Calculations on La2Mg3Co2 [C2/m] with r2SCAN yield a largest spin moment within a sphere of 1.54 μB.
With r2SCAN, we obtain for La2Pd4SbAs3 [P-4m2] a quadrupole coupling size (Sb) of 249 MHz and a highest NQR line (Sb) of 74.7 MHz.
Calculations on C5H3Cl2NS5 [P-1, #2] with r2SCAN+rVV10 yield an electrons per atom (filled shells, S 3p) of 3.8, a band centre from the valence band top (filled shells, S 3p) of -3.08 eV, an electrons per atom (filled shells, Cl 3p) of 5.0 and a band centre from the valence band top (filled shells, Cl 3p) of -4.04 eV.
Calculations on Y4RhAl3 [Pmm2, #25] with r2SCAN yield a hydrostatic bulk modulus of 63.5 GPa.
Calculations on ScZr2Ni4Si4 [Immm, #71] with r2SCAN yield an elastic constant (C44) of 104 GPa, an elastic constant (C55) of 108 GPa and an elastic constant (C66) of 122 GPa.
With r2SCAN, we obtain for Li2ZnBr4 [Pnma] an electron density of states mass of 0.45 m_e, an effective density of conduction states at 300 K of 7.5e+18 per cm³, a distance to the next conduction band of 0.45 eV, a hole mass of 2.7 m_e, a hole density of states mass of 4.1 m_e and an effective density of valence states at 300 K of 2.1e+20 per cm³.
With r2SCAN, we obtain for YZnAsS [R-3m] a bulk modulus of 70 GPa.
With r2SCAN, we obtain for GdY3Au4 [Pm, #6] a mean Bader charge (Gd) of 1.56 e, a mean Bader charge (Y) of 1.73 e and a mean Bader charge (Au) of -1.69 e.
With r2SCAN, we obtain for PtCu14Au [Amm2, #38] a volume of 12.2 Å³/atom.
With r2SCAN, we obtain for PdAuSn2 [P-3m1, #164] a volume of 21.3 Å³/atom.
With r2SCAN, we obtain for CaPH [P2_1/m, #11] an electron density of states mass of 0.78 m_e, an effective density of conduction states at 300 K of 1.7e+19 per cm³, a distance to the next conduction band of 0.00 eV, a hole mass of 0.47 m_e, a hole density of states mass of 0.71 m_e and an effective density of valence states at 300 K of 1.5e+19 per cm³.
Calculations on Tl2BaCdF6 [P2_1/c, #14] with r2SCAN yield a calculated least direct gap of 4.42 eV and a calculated band gap with spin-orbit coupling of 4.27 eV.